Calculations on W4PtS10 (space group C2/m) with r²SCAN+rVV10 yield a calculated band gap of 0.00 eV.

With GW (G0W0@PBEsol), we obtain for Ca2GeF8 (space group C2/m) a calculated band gap of 9.81 eV.

With HSE, we obtain for CdSc2Zr (space group P4/mmm) (+0.75% biaxial strain in the (001) plane) a calculated band gap of 0.00 eV.

Calculations on ordered SnS1.5Se0.5 (space group Pm) with r²SCAN+rVV10 yield a calculated band gap of 1.14 eV.

Calculations on HfSiO4 (space group Cmmm) (+1.2% biaxial strain in the (010) plane) with GGA-PBEsol yield a calculated band gap of 1.78 eV. As measured, unstrained HfSiO4 (amorphous) has a band gap of 6.0 eV.

Calculations on Mo3CrAl2C2 (space group P3m1) (+2.25% shear strain between [1-100] and [11-20]) with r²SCAN yield a calculated band gap of 0.00 eV.

Calculations on Y2RePt3Si4 (space group P-4m2) (+4.5% biaxial strain in the (001) plane, other dimensions held) with HSE yield a calculated band gap of 0.00 eV.

With HSE, we obtain for ordered Hf0.25Zr0.75N (space group C2/m) (+1.5% uniaxial strain along [100]) a calculated band gap of 0.00 eV.

Calculations on ordered HfNBr0.5I0.5 (space group Pmm2) with rev-vdW-DF2 yield a calculated band gap of 1.76 eV.

Calculations on MoRh6Sn (space group P4/mmm) with PBEsol+DMFT yield a calculated band gap of 0.00 eV.

With HSE, we obtain for ordered In0.625Al0.375P0.5Sb0.5 (space group R3m) (-0.8% biaxial strain in the (0001) plane) a calculated band gap of 0.23 eV.

With BLYP, we obtain for BaCaBiF (space group P4/nmm) a calculated band gap of 1.12 eV.